## am-InGaZnO4 with a surface OH concentration of 6.9 per nm², N atom (bonded to 2 C and Si, and to Ga of the surface) of intact adsorbed SiH3(NMe2), adsorbed at an areal density of 0.86/nm²
r2SCAN+rVV10 results
remark: one small patch, and a learned potential made the glass; the surface is metastable, as it has a lower form; partly dissociated, with a bond stretched by over 18%
bond length N-C: 1.47 Å
bond length N-Si: 2.07 Å
bond length N-Ga (to the surface): 1.95 Å
height above the adsorbate-free surface's top heavy atom: 0.8 Å

## amorphous 1:3:2 indium-gallium-zinc oxide, H atom (of a hydroxyl; nearest O at 0.975 and 2.18 Å; its O has Ga at 1.91 Å (which has 4 O), Zn at 2.02 Å (4 O), In at 2.53 Å (5 O)) at interstitial H (charge +1; as a hydroxyl; nearest metals Ga at 2.4 Å, Zn at 2.5 Å, Ga at 2.9 Å, In at 3.0 Å and In at 3.0 Å)
HSE06 on r2SCAN geometries results
remark: such values missed their lab check, which had only other elements; a learned potential made the glass
quadrupole coupling C_Q of ²H: 0.267 MHz
field-gradient asymmetry η: 0.07

## amorphous In-Ga oxide (In:Ga = 1:1), O atom (bonded to 2 In and 1 Ga at 1.84 to 2.13 Å), defect-free, quenched sample 1
LAK on r2SCAN geometries results
remark: such values missed their lab check; a learned potential made the glass
quadrupole coupling C_Q of ¹⁷O: 5.15 MHz

## amorphous 2:1:1 indium-gallium-zinc oxide, In atom (neighbours O at 2.06, 2.07, 2.07 and 2.13 Å; nearest metal In at 3.24 Å; 2.23 Å from the defect) at an O vacancy (charge +2; the missing O was bonded to 3 In; nearest metals In at 2.2 Å, In at 2.5 Å, Ga at 2.7 Å, Zn at 2.7 Å and Zn at 2.8 Å)
LAK on r2SCAN geometries results
remark: such values missed their lab check, which had only other elements; a learned potential made the glass; includes a lasting rearrangement of the glass
quadrupole coupling C_Q of ¹¹⁵In: 221 MHz
field-gradient asymmetry η: 0.80

## pair of neutral I and Bi atoms in vacuum, lowest-lying state found, classical elastic scattering, repulsive part of the interaction, vs. relative kinetic energy
scalar-relativistic Hartree-Fock results
remark: not checked against measurements
momentum-transfer cross section (at 100 eV): 6.53 Å²
momentum-transfer cross section (at 300 eV): 4.18 Å²
momentum-transfer cross section (at 1000 eV): 2.42 Å²
momentum-transfer cross section (at 3000 eV): 1.34 Å²

## Sn6/Ta(110), lowest-energy isomer identified, without surface reaction
DFT (PBEsol) results
remark: the same calculation in r2SCAN+rVV10 missed its lab check
binding energy per atom against isolated adatoms (positive if bound): 0.35 eV
energy to detach one atom as an isolated adatom: 0.44 eV
energy to split into adsorbed clusters of 4 and 2 atoms: 0.28 eV
energy to split into adsorbed clusters of 3 and 3 atoms: 0.46 eV

## gaseous GeFI, name: fluoroiodogermylene
binary-encounter-Bethe (BEB) theory on Hartree-Fock orbitals with an ωB97M-V threshold results
remark: not checked against measurements
total electron-impact ionization cross section at 10 eV: 0.0594 Å²
total electron-impact ionization cross section at 12 eV: 1.00 Å²
total electron-impact ionization cross section at 15 eV: 2.56 Å²
total electron-impact ionization cross section at 20 eV: 4.73 Å²
total electron-impact ionization cross section at 30 eV: 7.40 Å²
total electron-impact ionization cross section at 50 eV: 9.09 Å²

## amorphous 5:1:3 indium-gallium-zinc oxide, O atom (neighbours In at 1.99 Å (which has 5 O), In at 2.04 Å (6 O), In at 2.11 Å (6 O)), pristine, quenched model 4, 1 eV broadening, energies calibrated against the measured ZnO peak
r2SCAN with a full core hole results
remark: such values missed their lab check; a learned potential made the glass
onset of the O K-edge absorption (where the cross-section reaches 0.25 Mb): 531.26 eV
centroid of the O K-edge absorption (over 528 to 548 eV): 538.60 eV
peak energy of the O K-edge absorption (1st of 4 peaks): 533.1 eV
peak energy of the O K-edge absorption (2nd of 4 peaks): 538.1 eV
peak energy of the O K-edge absorption (3rd of 4 peaks): 544.0 eV
peak energy of the O K-edge absorption (4th of 4 peaks): 546.7 eV

## α-quartz SiO2, oxygen–silicon divacancy (Va_O–Va_Si), charge +1, spin 1/2, about C1 symmetry, nucleus: Si with 4 O at 1.60 to 1.64 Å, 4.33 Å from the atom with the most spin
DD-PBE0 on HSE06 geometries results
remark: this charge is never the stable one; the isotropic part lacks core polarization
isotropic ²⁹Si hyperfine coupling a: 1.21 MHz
axial ²⁹Si hyperfine coupling b (A∥ = a + 2b): -0.27 MHz

## cubic Ir [Fm-3m, cubic], Sn_Ir at the (111) intrinsic stacking fault
DFT (r2SCAN) results
Bader charge of Sn (on the site nearest the fault plane): 1.19 e
distance from Sn to its nearest atom (on the site nearest the fault plane): 2.761 Å
Bader charge of Sn (far from the fault): 1.20 e
distance from Sn to its nearest atom (far from the fault): 2.753 Å
relaxation volume (far from the fault): 4.8 Å³

## gaseous Mo(acac)3, acac: acetylacetonato
ωB97M(2)//PBE0-D3(BJ) results
energy of the broken-symmetry doublet relative to the quartet: 60.3 kJ/mol

## gaseous BCl(NMe2)2⁺, doublet, cation of: chlorobis(dimethylamino)borane
ωB97X-D3(BJ) results
zero-point energy: 4.672 eV

## monoclinic Ga2O3, N dopant on an O site, O site in a shell of 4 Ga, mean radius 2.01 Å, charge states 0 and -1 with net moments of 1 μB and 0 μB respectively, the 0 state being metastable
r2SCAN + one-dimensional multiphonon theory with HSE06 coupling results
remark: such values missed their lab check badly, and real capture can be far faster
direct multiphonon capture cross-section at 300 K (electron capture at charge 0): 7.2e-17 cm²

## Ru monomer at an A step (square microfacet) on Pt(111)
DFT (PBEsol) results
remark: the adatom is metastable, as it's lower once it enters or rearranges the surface
distance to the nearest Pt atom (at the step's foot): 2.51 Å
Bader charge (at the step's foot): 0.45 e
magnitude of its Hirshfeld spin moment (at the step's foot): 1.80 μB

## gas-phase dissociative electron attachment e⁻ + SiMe2(NMe2)2 → SiMe(NMe2)2 + CH3⁻
ωB97M-V//ωB97X-D3(BJ) results
remark: not checked against measurements
thermochemical threshold energy at 0 K: 3.96 eV

## ZnSe [F-43m], intrinsic stacking fault on (111), under 2% compressive biaxial strain in the plane
PBEsol on r2SCAN geometries results
step in an electron's potential energy across the fault (going towards the cation face): -0.006 eV

## gaseous GaMe2Cl, name: chlorodimethylgallium
r2SCAN-D4//ωB97X-D3(BJ) results
remark: this method's mean absolute error is over its lab check's limit
vertical ionization energy: 9.60 eV

## CH4 on Ru(0001)
detailed balance with unit sticking on r2SCAN+rVV10//rev-vdW-DF2 results
remark: the same calculation in rev-vdW-DF2 missed its lab check on binding energies
log10 of the desorption rate constant in s⁻¹ (200 °C): 10.8
log10 of the desorption rate constant in s⁻¹ (300 °C): 10.9
log10 of the desorption rate constant in s⁻¹ (400 °C): 11.0

## amorphous 1:1:2 indium-gallium-zinc oxide, Zn atom (bonded to 3 O; 3.95 Å from the defect) at an O vacancy (charge +2; the missing O was bonded to 2 Ga and 1 Zn; nearest metals Ga at 1.7 Å, Zn at 1.9 Å, Ga at 1.9 Å, Zn at 3.3 Å and In at 3.3 Å)
HSE06 on r2SCAN geometries results
remark: such values missed their lab check; a learned potential made the glass; the structure isn't a minimum in HSE06; includes a lasting rearrangement of the glass
quadrupole coupling C_Q of ⁶⁷Zn: 47.5 MHz

## cleavage of the CoCl2–H bond in gas-phase CoHCl2
ωB97M-V//ωB97X-D3(BJ) results
remark: not checked against measurements
bond dissociation energy at 0 K: 1.08 eV

## tetragonal YNi4As2 [P42/mnm, tetragonal], r2SCAN-relaxed structure
LAK results
product ρλ of resistivity and mean free path (constant mean free path, along a): 20.7 ×10⁻¹⁶ Ω m²
product ρλ of resistivity and mean free path (constant mean free path, along c): 12.2 ×10⁻¹⁶ Ω m²
product ρλ of resistivity and mean free path (constant mean free path, from the conductivity's mean over directions): 16.8 ×10⁻¹⁶ Ω m²

## cubic C [Fd-3m, cubic], Ge–O defect pair (Ge_C–O_C), global-minimum configuration found for each charge state
DD-r2SCAN results
relaxation volume (charge 0): 12.3 Å³
slope of the formation energy with tensile biaxial strain in the (001) plane (charge 0, minimum over orientations): -794 meV/%
slope of the formation energy with tensile biaxial strain in the (001) plane (charge 0, maximum over orientations): -349 meV/%
slope of the formation energy with tensile strain under uniaxial stress along [110] (charge 0, minimum over orientations): -504 meV/%
slope of the formation energy with tensile strain under uniaxial stress along [110] (charge 0, maximum over orientations): -80 meV/%

## the aqueous cleavage of the Ge-O bond of Ge(GeH3)3-OH (a cluster model of germanium) by H3PO4, 3 further explicit waters, etchant at 1 mol/L, associative path
ωB97M-V/C-PCM//B3LYP-D4 results
remark: this method missed its lab check; no saddle was found, so a constrained structure stands in for it
Gibbs energy of the first transition state relative to the separated reactants (Ge-O forms, 25 °C): 69.7 kJ/mol

## the gas-phase reaction CoCp(CO) + Si(NH2)4 → CoH(NHSi(NH2)3)Cp(CO), second reactant: a molecular model of an amino group; surface modeled: silicon nitride
r2SCAN-D4//ωB97X-D3(BJ) results
remark: not checked against measurements
activation enthalpy at 298 K (from separated reactants, singlet path): 38.7 kJ/mol